B10 C2 Ti7 (R-3m); r²SCAN; magnetic moment 0.00 μB/atom
wurtzite indium(III) antimonide (P6_3mc); HSEsol; calculated band gap 0.43 eV [measured: InSb (cubic, F-43m): band gap 0.18 eV (300 K)]